First-principles data

As1 Ga2 In1 P2 in I$\bar{4}$m2; GGA-PBE; a-axis lattice constant 4.048 angstrom; c-axis length 17.29 angstrom